Task: estimate the r²SCAN+rVV10 result for monoclinic Al2Hg3Mg2Li2S9(53-2) surface (space group Cm, no. 8).
Answer: surface energy per unit area 0.6 J m⁻²

Q: What does GGA-PBEsol give for tetragonal TiAlLaBaO6(210) surface (space group P4bm, no. 100)?
A: The surface energy per unit area is 1.3 J m⁻².